First-principles data

With PBE, we obtain for Cd4Te3S [Pm-3m] (remark: doubtful: it includes the strain energy of another functional's geometry) a mixing energy relative to CdTe and CdS in the Fm-3m structure of 59.47 meV atom⁻¹.
With PBEsol, we obtain for a neutral Ga-on-In antisite in As3Ga2In2P [Fmm2, no. 42] (-1% biaxial strain in the (010) plane ({100} in the parent tetragonal cell), 32-atom supercell) an average displacement of first-nearest-neighbor atoms away from the defect site of -0.134 angstrom and a maximum change in position of a host atom of 0.140 angstrom.